Relaxed structures from a DFT study of the aqueous equilibrium [Sc(C4H4O6)(H2O)4]⁺ ⇌ [Sc(C4H3O6)(H2O)4] + H⁺; ligand, in any protonation state: L-tartrate

They can include metastable forms and fragments. Learned potentials proposed many of the starting structures.

A dissolved species (4 C, 11 H, 10 O and 1 Sc atoms, singlet), relaxed in B3LYP-D4 in a continuum of water:
26
pbc="F F F"
Sc 0.215 -0.741 0.364
O 1.314 1.12 0.472
C 0.584 2.182 0.429
O 1.023 3.341 0.418
C -0.925 1.877 0.362
O -1.155 0.613 0.904
C -1.431 1.905 -1.107
O -1.473 3.222 -1.614
C -0.634 0.989 -2.054
O -0.27 -0.161 -1.618
O -0.409 1.404 -3.202
H -1.473 2.668 0.905
H -2.451 1.476 -1.067
O 2.313 -1.155 -0.466
O -1.379 -1.939 1.42
O 1.234 -1.193 2.298
O 0.199 -2.837 -0.51
H -1.163 3.164 -2.537
H 2.795 -1.95 -0.189
H 2.914 -0.409 -0.312
H -1.898 -1.431 2.064
H -1.186 -2.794 1.836
H 1.011 -1.993 2.801
H 2.196 -1.086 2.37
H 0.708 -2.997 -1.32
H -0.657 -3.276 -0.645

A dissolved species (4 C, 13 H, 11 O and 1 Sc atoms, singlet), relaxed in B3LYP-D4 in a continuum of water:
29
pbc="F F F"
Sc 0.429 -0.742 0.766
O 0.74 1.275 1.397
C -0.009 2.196 0.894
O 0.105 3.405 1.137
C -1.092 1.661 -0.059
O -1.09 0.271 -0.036
C -0.873 2.21 -1.481
O 0.397 1.815 -2.005
C -1.981 1.716 -2.443
O -3.169 1.999 -2.162
O -1.576 1.071 -3.45
H -2.057 2.077 0.288
H -0.927 3.311 -1.441
O 1.946 -0.736 2.446
O 1.581 -2.717 0.672
O 1.793 -0.161 -0.839
O -0.631 -2.161 -0.686
O -0.882 -1.535 2.343
H 0.159 1.387 -2.859
H 1.936 0.079 2.973
H 2.037 -1.472 3.072
H 2.38 -2.89 1.192
H 1.142 -3.575 0.559
H 2.042 -0.824 -1.502
H 1.351 0.588 -1.33
H -1.195 -1.573 -1.217
H -0.15 -2.723 -1.313
H -0.588 -2.251 2.93
H -1.82 -1.701 2.156

A dissolved species (4 C, 11 H, 10 O and 1 Sc atoms, singlet), relaxed in B3LYP-D4 in a continuum of water:
26
pbc="F F F"
Sc -0.547 -1.35 0.615
O -0.965 0.752 0.295
C -0.719 1.279 -0.842
O -1.402 1.102 -1.87
C 0.563 2.11 -0.957
O 0.695 2.642 -2.255
C 1.835 1.275 -0.595
O 2.021 1.159 0.81
C 1.793 -0.132 -1.22
O 1.097 -1.028 -0.613
O 2.388 -0.325 -2.286
H 0.512 2.928 -0.217
H 2.685 1.814 -1.037
O -1.771 -1.572 -1.224
O -2.378 -1.2 1.835
O 0.647 -0.589 2.285
O -0.411 -3.223 1.005
H -0.031 2.258 -2.784
H 2.165 2.041 1.188
H -1.922 -0.691 -1.642
H -2.636 -2.007 -1.163
H -2.728 -0.331 2.089
H -2.521 -1.79 2.592
H 1.234 0.094 1.862
H 1.23 -1.213 2.746
H -0.836 -4.001 1.383

A dissolved species (4 C, 9 H, 9 O and 1 Sc atoms, singlet), relaxed in B3LYP-D4 in a continuum of water:
23
pbc="F F F"
Sc -0.925 0.891 -0.65
O 1.136 1.142 -1.034
C 2.002 0.288 -0.609
O 3.225 0.435 -0.646
C 1.397 -0.974 0.026
O 0.113 -1.14 -0.581
C 1.249 -0.851 1.564
O 2.503 -1.025 2.177
C 0.581 0.453 2.045
O -0.428 0.885 1.38
O 1.035 0.988 3.063
H 2.037 -1.841 -0.187
H 0.557 -1.664 1.865
O -1.387 0.215 -2.683
O -1.577 2.664 -0.95
O -2.75 -0.159 -0.004
H -0.347 -1.917 -0.222
H 2.54 -0.378 2.907
H -2.118 0.594 -3.199
H -1.318 -0.719 -2.94
H -1.514 3.46 -1.491
H -2.727 -0.687 0.811
H -3.285 -0.661 -0.641

A dissolved species with 12 outer waters (4 C, 35 H, 22 O and 1 Sc atoms, singlet), relaxed in B3LYP-D4 in a continuum of water:
62
pbc="F F F"
Sc -0.878 0.081 0.483
O 0.19 2.009 0.54
C -0.519 3.053 0.302
O -0.062 4.203 0.179
C -2.008 2.743 0.105
O -2.302 1.527 0.72
C -2.322 2.657 -1.422
O -2.286 3.926 -2.037
C -1.384 1.673 -2.134
O -1.204 0.539 -1.582
O -0.842 2.025 -3.199
H -2.612 3.572 0.513
H -3.34 2.23 -1.487
O 1.217 -0.414 -0.281
O -2.451 -0.975 1.734
O 0.146 -0.215 2.42
O -1.09 -1.948 -0.413
H -1.701 3.838 -2.813
H 1.641 -1.242 0.046
H 1.864 0.288 -0.036
H -2.954 -0.347 2.313
H -2.065 -1.668 2.321
H -0.081 -1.061 2.87
H 1.129 -0.117 2.487
H -0.695 -2.074 -1.325
H -2.028 -2.258 -0.468
O 1.441 0.166 -3.029
H 0.663 0.73 -3.22
H 1.335 -0.057 -2.078
O -3.744 1.127 2.858
H -3.309 1.498 3.641
H -3.224 1.474 2.074
O 2.862 1.727 0.436
H 3.126 1.917 -0.499
H 1.948 2.091 0.522
O 1.636 4.506 -2.018
H 2.164 5.309 -1.894
H 1.094 4.43 -1.2
O 0.372 -3.824 0.996
H 1.226 -3.349 1.118
H -0.183 -3.177 0.499
O 2.677 -2.345 1.049
H 3.513 -2.667 0.681
H 2.908 -1.619 1.676
O 2.876 -0.045 2.502
H 3.361 0.209 3.301
H 3.069 0.64 1.819
O 0.011 -2.445 -2.787
H 0.583 -1.694 -3.036
H 0.609 -3.165 -2.479
O 3.232 2.25 -2.228
H 2.654 1.547 -2.598
H 2.667 3.06 -2.212
O -0.859 -2.655 3.169
H -0.964 -3.15 3.995
H -0.414 -3.255 2.522
O -3.759 -2.444 -0.224
H -4.022 -3.327 0.077
H -3.584 -1.934 0.597
O 1.336 -4.583 -1.614
H 2.303 -4.545 -1.565
H 1.033 -4.449 -0.689

A dissolved species with 12 outer waters (4 C, 37 H, 23 O and 1 Sc atoms, singlet), relaxed in B3LYP-D4 in a continuum of water:
65
pbc="F F F"
Sc -0.67 0.223 0.342
O 1.148 1.465 0.747
C 0.914 2.605 1.282
O 1.788 3.43 1.608
C -0.583 2.915 1.446
O -1.291 1.716 1.553
C -1.088 3.703 0.202
O -0.653 5.044 0.228
C -0.673 3.023 -1.114
O -0.791 1.761 -1.198
O -0.236 3.756 -2.027
H -0.733 3.562 2.327
H -2.191 3.654 0.251
O 0.677 -0.8 -1.141
O -2.17 -0.939 1.543
O 0.579 -0.938 1.734
O 0.327 -3.47 -0.739
H -0.316 5.235 -0.668
H 0.756 -1.771 -0.968
H 1.578 -0.405 -1.253
H -2.257 -0.621 2.467
H -2.056 -1.911 1.567
H 0.374 -1.652 2.409
H 1.492 -0.647 1.867
H 1.06 -4.103 -0.781
H -0.2 -3.61 -1.567
O -2.208 -0.492 -1.082
H -1.908 -0.472 -2.018
H -2.64 -1.381 -0.968
O -0.816 -0.888 -3.448
H -0.506 -0.294 -4.176
H -0.13 -0.809 -2.747
O -3.251 -2.973 -0.966
H -2.68 -3.291 -1.701
H -2.799 -3.295 -0.158
O 2.735 0.889 -1.368
H 3.694 0.88 -1.132
H 2.288 1.256 -0.568
O -1.387 -1.414 5.304
H -1.692 -0.629 4.79
H -2.197 -1.817 5.651
O -0.018 -2.859 3.429
H -0.648 -3.278 2.805
H -0.568 -2.413 4.119
O -2.213 0.725 3.787
H -1.843 1.228 2.999
H -3.089 1.098 3.961
O 1.66 2.339 -3.5
H 2.088 1.812 -2.785
H 0.968 2.861 -3.032
O -1.323 -3.5 -2.92
H -1.283 -4.13 -3.655
H -1.147 -2.605 -3.306
O 4.446 2.818 1.503
H 4.664 2.535 2.404
H 3.469 2.991 1.518
O 5.313 1.12 -0.459
H 5.036 1.702 0.294
H 5.664 0.317 -0.043
O 0.191 0.887 -5.268
H 0.793 0.496 -5.919
H 0.775 1.4 -4.648
O -1.569 -3.698 1.231
H -0.83 -3.722 0.571
H -1.826 -4.619 1.387
